DFT results

The reaction C5H13O2Si* + H2O → C5H14O2Si + OH* at a full inhibitor layer of trimethoxy(propyl)silane (bound by Si(nPr)(OMe)3 → SiC5H13O2* + CH2O* + ½ H2; 2.0 per nm²) on clean (110) surface of molybdenum (A = 1.54 nm², P = 10 Pa) was studied in transition-state theory on optB88-vdW//r²SCAN+rVV10 (remark: r2SCAN+rVV10 missed its lab check on layers' densities and losses; the saddle may be that of another motion), where its Arrhenius activation energy of the reaction from the adsorbed state (250 °C) equals 0.46 eV, its log10 of the rate constant of the reaction from the adsorbed state in s⁻¹ (250 °C) equals 9.0 and its log10 of the reaction probability per collision (250 °C) equals -3.7.